crystal & system & theory & Cu–B distance to the 4 nearest B neighbors [Å] & Cu–B stretching force constant for the 4 nearest B neighbors [eV/Å²] & Cu–P distance to the 6 nearest P neighbors [Å] & Cu–P stretching force constant for the 6 nearest P neighbors [eV/Å²] \\
\hline
c-BP & interstitial Cu (Cu$_{i}$), charge state +1 & hybrid DFT (HSE06) & 2.05 & 6.7 & 2.35 & 4.4 \\